DFT results

## orthorhombic SbTa5 (#65)
WC results
remark: doubtful: it includes the strain energy of another functional's geometry
relative energy vs. the P2/m polymorph: 4.06 meV per atom

## monoclinic AsCoO4 (#12)
vdW-DF2 results
relative energy vs. the P2/m polymorph: -0.45 meV per atom

## hexagonal Fe3Mn (#187)
DFT (PBEsol) results
remark: doubtful
relative energy vs. the P2/m polymorph: -91.16 meV per atom

## SnSTe (P21/m)
PET-OMAD-S (machine-learned potential) results
remark: doubtful: it includes the strain energy of another functional's geometry
relative energy vs. the P2/m polymorph: -31.66 meV per atom

## tetragonal Fe3Pt (#123)
WC results
remark: doubtful: it includes the strain energy of another functional's geometry
relative energy vs. the P2/m polymorph: -24.06 meV per atom